the reaction Hf(N(CH3)2)2(NH2)* → Hf(N(CH3)2)(NH2)* + N(CH3)2* on Hf/N-terminated HfN(100)
functional: RPBE//rev-vdW-DF2
remark: the program warned about an electronic state
activation barrier from the adsorbed reactant: 0.75 eV